Computed values

cubic CoSi₂ (Fm-3m, #225), (211) slab
functional: rev-vdW-DF2
remark: not checked against measurements
E_vac − E_F: 5.00 eV
observed: CoSi2 (Fm-3m): work function 4.4 eV

the reaction SiF3* → SiF2* + F* on Rh(111)
functional: r²SCAN+rVV10//rev-vdW-DF2
remark: not checked against measurements; the slab's lower magnetic state isn't used
surface reaction energy ΔE, each adsorbate in its own cell: 0.95 eV

HCl adsorbed on silicon (100)-(2×1) with one NH₂ and one H on every dimer, the NH₂ groups lined up on the same side of the row, molecular adsorbate, areal density 0.85 nm⁻²
functional: ωB97M-V//r²SCAN+rVV10
remark: not checked against measurements; at best metastable, as a reacted form is lower in r2SCAN+rVV10
adsorption energy, negative when adsorption is favourable: -0.22 eV

initially bare amorphous Al₂O₃ surface at an adsorbed HF coverage of 9.9 nm⁻², simulation cell with a 1.11 nm² cross-section parallel to the surface
functional: r²SCAN+rVV10
remark: a rebuilt layer, which a real surface needn't reach; one patch of a glass that a learned potential made; the slab may be too thin
pre-modification mean Bader charge of surface O that becomes bonded to 1 added H: -1.71 e
q_O from Bader analysis, averaged over surface O with 1 bonded added H, after modification: -1.51 e
average backbond length to Al before the modification for surface O bound to 1 of the added H (intact backbonds only): 1.746 Å
mean d(O–Al) of intact back bonds, post-modification, surface O with 1 added H: 1.844 Å

(Ca, Si)-codoped w-AlN with Ca on 25% and Si on 25% of cation sites, stress-free, one Al₂₄Ca₁₂Si₁₂N₄₈ SQS, homogeneous ferroelectric reversal along the path through the layered-hexagonal nonpolar reference
functional: PBEsol
remark: the same calculation in r2SCAN+rVV10 missed its lab check; real films switch at far lower fields
intrinsic switching field from the maximum slope of the energy path, forward: 42.9 MV/cm
E_c,int from the path's maximum slope, backward direction: 31.5 MV/cm

a free-standing (100) film of 6 cation layers cut from monoclinic (P21/c) Hf0.5Zr0.5O2, Hf and Zr in alternate planes, at -3% biaxial strain, bare
functional: HSE06 on r²SCAN+rVV10 geometries
remark: not checked against measurements; the k-mesh can miss a band edge
E_vac − E_VBM averaged over both surfaces: 8.28 eV
mean electron affinity of the two faces: 2.87 eV
calculated electronic band gap (counting any surface states): 5.41 eV

substitutional nitrogen impurity (N_O) in low-density (5.53 g cm⁻³) amorphous InGaZnO₄, E_F = E_CBM, chemical potentials from ½N₂ and ½O₂, O site with bonds of 1.83 Å to Ga, 1.98 and 2.49 Å to Zn and 2.16 Å to In before substitution
functional: HISS
remark: a learned potential made the glass; not checked against measurements, and a related check on crystals missed; one site in one model
E_form, charge state +1: 6.67 eV
E_form, charge state -1: 3.80 eV

a-Si₃N₄ surface (4.3 NH₂ nm⁻², 4.3 NH nm⁻²), band of the rock of NH2 bonded to Si (the higher in wavenumber of 2 such; one mode per cell), cell covering 1.2 square nanometres
functional: rev-vdW-DF2
remark: not checked against measurements; one small patch, and a learned potential made the glass
out-of-plane IR intensity per cell: 4.9 km/mol

reaction Mo(C6H6)(CO)3* → Mo(cyclo[CCHCHCHCHCH])(CO)3* + H* on Mo(110) precovered with 11.4 O per nm², 1.75 nm² of surface per periodic cell
functional: harmonic transition-state theory on RPBE//rev-vdW-DF2
remark: the layer rearranges into a higher form than its reference, and a lower one may exist; the layer has a lower arrangement that the search missed; the reactant is unbound in this method, so this means little
base-10 logarithm of the forward reaction rate constant in s⁻¹ at 200 °C: -5.6
base-10 logarithm of the forward reaction rate constant in s⁻¹ at 300 °C: -2.3
base-10 logarithm of the forward reaction rate constant in s⁻¹ at 400 °C: 0.0

surface-bound SiI₃OCH₃ on silicon-terminated TaSi₂(10-12)
functional: detailed balance with unit sticking on rev-vdW-DF2
remark: this method missed its lab check on binding energies
log10 of the rate constant for desorption in s⁻¹ at 200 °C: 11.3
log10 of the rate constant for desorption in s⁻¹ at 300 °C: 12.4
log10 of the rate constant for desorption in s⁻¹ at 400 °C: 13.2

reaction Al(CH3CH(CH2)CH3)(EtCp)* → Al(EtCp)* + CH3CH(CH2)CH3* on Al/Ni-terminated NiAl(110)
functional: optB88-vdW//rev-vdW-DF2
remark: this method puts whole depositions too far uphill
surface reaction energy ΔE, each adsorbate in its own cell: 0.02 eV

non-crystalline In₂O₃, O atom (neighbours In at 2.13 Å (which has 6 O), In at 2.13 Å (5 O), In at 2.21 Å (6 O), In at 2.31 Å (5 O); 2.99 Å from the defect) at an O vacancy holding one H (charge +1; as H on metal; the missing O was bonded to 4 In; nearest metals In at 2.2 Å, In at 2.2 Å, In at 2.4 Å, In at 2.6 Å and In at 3.6 Å)
functional: HSE06 on r²SCAN geometries
remark: such values missed their lab check; a learned potential made the glass; includes a lasting rearrangement of the glass; the sign means little, as η is near 1
oxygen-17 quadrupolar coupling C_Q: 3.01 MHz
quadrupole asymmetry parameter η: 0.92

the aqueous cleavage of the Hf-O bond of Hf(OH)3-OSi(OH)3 (a cluster model of a silicate of Hf) by H3PO4, 3 further explicit waters, etchant at 1 mol/L, a path on which the metal first binds the new group
functional: LC-ωPBE-D3(BJ)/SMD//B3LYP-D4
remark: this method missed its lab check; in ωB97M-V/SMD it lies below a neighboring minimum, so is no barrier from that side; includes the metal's uptake of water; the metal may hold too few waters; forms with a further bridge, which can be much lower, were left out
Gibbs energy ΔG of transition state 2 (transfer of hydrogen) relative to the infinitely separated reactants at 25 °C: -69.1 kJ/mol

gaseous Se2, name: diselenium
functional: r²SCAN-D4//ωB97X-D3(BJ)
remark: not checked against measurements
vertical IP: 9.02 eV
adiabatic ionization energy: 9.00 eV
vertical electron affinity: 1.65 eV
anion vertical electron detachment energy (VEDE): 1.89 eV

4H-SiC, iron-for-silicon substitution, substitutional site 2b, coordination number 4 with C ligands, mean bond length at the site 1.89 Å
functional: r²SCAN with HSE06 band edges
remark: a further charge may be stable; a charge may not be stable; this method missed its lab check
lowest thermodynamically stable charge state: -2 e

hydroxylated anatase TiO2(001), with 4.7 terminal OH per nm², reaction (O)2TiCl2* + H2O → (O)2TiCl(OH)* + HCl (co-reactant's ligand exchange; following O-H* + TiCl4 → O-TiCl3* + HCl and then O-H* + O-TiCl3* → (O)2TiCl2* + HCl; the grafted Ti is bonded to two O of the surface), 1.28 nm² cell
functional: RPBE//r²SCAN+rVV10
remark: not checked against measurements
precursor-state adsorption energy before reaction (negative = bound): -0.17 eV
overall reaction energy, from separated reactants to separated products: 0.23 eV
E(adsorbed products) − E(separated reactants), before desorption: 0.06 eV
desorption energy E_des (gaseous product): 0.17 eV

the gas-phase ion-pair formation e⁻ + ZrMeF → ZrMe⁺ + F⁻ + e⁻
functional: B2GP-PLYP-D3(BJ)//ωB97X-D3(BJ)
remark: not checked against measurements; a ground state's spin is unsure
thermochemical threshold at 0 K: 9.46 eV

wurtzite CoO(0001) with 5.7 bridging OH per nm² (a model of native cobalt oxide), reaction [C4H9S]* + Hf(NMe2)4 → NMe2* + [C4H9S]Hf(NMe2)3 (Hf(NMe2)4 = tetrakis(dimethylamido)hafnium) at a full inhibitor layer of butanethiol (bound by BuSH + OH* → C4H9S* + H2O; 5.7 per nm²), in-plane cell area 1.40 nm², pressure of the gas 10 Pa
functional: transition-state theory on r²SCAN+rVV10
remark: not checked against measurements; from a constrained structure, not a true saddle; with estimated vibrations
activation energy of the reaction from the adsorbed state, from the local Arrhenius slope at 250 °C: 7.68 eV
log₁₀ of the Arrhenius prefactor for the surface reaction starting from the adsorbed state, in s⁻¹, at 250 °C: 9.9
lg(k/s⁻¹) for the reaction starting from the adsorbed state, 250 °C: -64.1
base-10 logarithm of the reactive sticking coefficient, 250 °C: -78.9

gaseous HfO2, name: hafnium dioxide
functional: ωB97X-D3(BJ)
Hf–O distance (center to ligand): 1.777 Å
O–Hf–O angle: 110 °

near-interface V_O, amorphous HfO₂ on 1L WSe₂, site in the amorphous HfO₂ film, 5.0 Å off interface 2, CN = 3 (Hf)
functional: HSE06+D3(BJ)
remark: one site in one model; a metastable level; this method missed its lab check; includes rebonding
vertical level above valence band of monolayer WSe2 (charge 0 to +1): 0.62 eV
E_rel (q: 0 → +1, after the vertical transition): 1.11 eV
total mass-weighted displacement, +1/0: 8.3 amu^½ Å

shorted capacitor of polar (Pca21) Hf0.5Zr0.5O2 (001) on Ti-ended TiN(111) and under W(110), 8 cation planes thick, ordered alloy, rock-salt TiN and bcc W strained to fit the film, abrupt single-domain model, polarization counted from cubic fluorite, polarized toward the top interface
functional: r²SCAN+rVV10
remark: not checked against measurements
E_z in the film (+z along the out-of-plane polarization): 4.3 MV/cm

reaction Mo(Cp)* → Mo(cyclo[CCHCHCHCH])* + H* on Mo/N-terminated β-Mo2N(001)
functional: harmonic transition-state theory on r²SCAN+rVV10//rev-vdW-DF2
remark: the same calculation in rev-vdW-DF2 missed its lab check on barriers
base-10 logarithm of the forward reaction rate constant in s⁻¹ at 200 °C: 5.7
base-10 logarithm of the forward reaction rate constant in s⁻¹ at 300 °C: 6.8
base-10 logarithm of the forward reaction rate constant in s⁻¹ at 400 °C: 7.6
300 °C reverse rate constant per site at unit coverages, log10(k/s⁻¹): 6.7

the reaction Ru(acac)3(g) + 24 O3(g) → Ru(s) + 15 CO2(g) + 21/2 H2(g) + 24 O2(g), acac: acetylacetonate
functional: rev-vdW-DF2
remark: this method missed its lab check, putting depositions too far uphill
reaction energy (electronic): -77.02 eV
free energy of reaction, ΔG_r, at 200 °C and a partial pressure of 1 bar for each gas: -94.39 eV
free energy of reaction, ΔG_r, at 300 °C and a partial pressure of 1 bar for each gas: -97.67 eV
free energy of reaction, ΔG_r, at 400 °C and a partial pressure of 1 bar for each gas: -100.91 eV

glassy Si₂N₂O, reaction Si-O + HF → Si-F + H-O of one molecule with one Si-O bond, at the saddle point for cleaving one typical 1.61 Å bond of a 122° Si–O–Si bridge, attacked Si center with 3 O and 1 N ligands, leaving O linked to 2 Si
functional: r²SCAN+rVV10
remark: a learned potential made the glass; other bonds change too; the highest of 2 saddles; the attacked bond doesn't fully break
imaginary vibrational frequency with the remaining glass atoms frozen: 333 cm⁻¹
Si(attacked)–O(leaving) distance: 1.67 Å
r(Si_attacked–F_molecule): 2.64 Å
F–H distance (F from the molecule, H the transferred atom): 1.31 Å
O(leaving)–H(transferred) distance: 1.14 Å

gaseous IrF(CO)3, name: tricarbonylfluoroiridium
functional: B2GP-PLYP-D3(BJ)//ωB97X-D3(BJ)
remark: not checked against measurements
vertical IP: 9.43 eV
adiabatic ionization energy: 9.34 eV
vertical electron affinity: 1.15 eV
AEA: 1.41 eV
anion vertical electron detachment energy (VEDE): 1.49 eV

O-site N dopant in amorphous InGaZnO (In/Ga/Zn = 3/1/2), site mean, E_F set to the CBM, μ values = ½E(N₂) and ½E(O₂)
functional: r²SCAN
remark: a learned potential made the glass; not checked against measurements, and a related check on crystals missed
E_form, charge state +1: 5.13 eV
E_form, charge state -1: 4.33 eV

rhombohedral Ta₆Zn₇ (R-3m, #166), after r2SCAN structural relaxation
functional: PBEsol + Boltzmann transport with a constant mean free path
remark: not checked against measurements
orbital contribution to the transverse MR ratio (3-axis avg., B·λ = 100 T·nm): 3.9 %
orbital contribution to the transverse MR ratio (3-axis avg., B·λ = 1000 T·nm): 94 %
orbital Δρ_∥/ρ_0 averaged over three axes at Bℓ = 100 T·nm: 1.9 %
orbital Δρ_∥/ρ_0 averaged over three axes at Bℓ = 1000 T·nm: 30 %

gaseous HfMeF3, name: trifluoro(methyl)hafnium
functional: B2GP-PLYP-D3(BJ)//ωB97X-D3(BJ)
remark: not checked against measurements
vertical IP: 10.91 eV
adiabatic ionization energy: 9.95 eV
AEA: 0.09 eV
anion vertical electron detachment energy (VEDE): 1.49 eV

amorphous multicomponent oxide with In, Ga and Zn cations in a mole ratio of 2:2:1, Zn atom (bonded to 4 O; 2.75 Å from the defect) at interstitial H (charge -1; as a hydroxyl; nearest metals Zn at 2.5 Å, In at 2.7 Å, Zn at 2.7 Å, In at 3.0 Å and Ga at 3.1 Å)
functional: LAK on r²SCAN geometries
remark: such values missed their lab check; a learned potential made the glass; metals trap two of the electrons, and in HSE06 such forms are almost never as stable as charge +1
⁶⁷Zn quadrupole coupling constant (C_Q): 13.6 MHz

non-crystalline Ga₂O₃, Ga atom (bonded to 5 O at 1.87 to 2.06 Å), sample 3, generated by quenching, no defect introduced
functional: HSE06 on r²SCAN geometries
remark: such values missed their lab check; a learned potential made the glass
⁷¹Ga QCC (C_Q): 10.9 MHz

acid dissociation [Hf(C₄H₃O₆)(OH)(H₂O)₃] ⇌ [Hf(C₄H₃O₆)(OH)₂(H₂O)]⁻ + H₂O + H⁺ in aqueous solution, ligand, in any protonation state: L-tartrate
functional: ωB97M-V/SMD//B3LYP-D4 with no outer waters and a literature proton hydration energy
remark: this method missed its lab check; the method's mean absolute error on like measurements is 4.1 log units
pKa (25 °C): 0.1
standard Gibbs free energy change for the reaction at 25 °C: 0.5 kJ/mol

the reaction WCl6* + SiH3* → WCl5* + SiH3Cl* on Si-terminated tetragonal WSi2(112)
functional: r²SCAN+rVV10//rev-vdW-DF2
remark: this method puts whole depositions too far uphill
surface reaction energy ΔE, each adsorbate in its own cell: -0.21 eV